Simulation summary

Crystal; Symmetry; Functional; Result
Ti4NbN4; I4/m; r2SCAN meta-GGA; compression modulus 264 GPa
CaZrCo4P4; #123; r2SCAN meta-GGA; "CIE 1976 lightness 73; CIELAB a* (+ red, − green) 2; yellowness (b*) 0.00; chroma in the CIE L*a*b* colour space 2"